First-principles data

Formula  Space group  System  Method  Remark  Result  measured
Rh4Zn2Ga3(001) surface  I4/mmm  -  DFT (r2SCAN)  -  E_vac − EF 3.17 eV  -
W2Si3As3TeS3(10-11) surface  P-6  -  r2SCAN+rVV10  may be polar  specific surface energy 1.01 J m⁻²  -
AcAs  Fm-3m  temperature: 900, bands: hse06, carriers: electrons, doping: 19  r2SCAN's bands fitted to HSE06's (with spin-orbit coupling)  -  Eg used (HSE06+SOC) 0.28 eV  -
CaNiCuP2(112) surface  I-4m2  nonmagnetic calculation  DFT (r2SCAN)  -  specific surface energy 1.00 J m⁻²  -
Mg2TiN2  P-3m1  -  r2SCAN+rVV10  -  magnetic moment per atom 0.00 μB per atom  -
GaAsHCl  P3m1  -  r2SCAN+rVV10  -  magnetic moment per atom 0.00 μB per atom  -
TlEr2W2O8(AsO4)  C2/c  -  PBE0  4f levels left out  theoretical band gap 6.35 eV  -
cubic BAs  F-43m  -  an optimally tuned hybrid with spin-orbit coupling  -  theoretical band gap 1.87 eV  band gap = 1.82 eV (zincblende)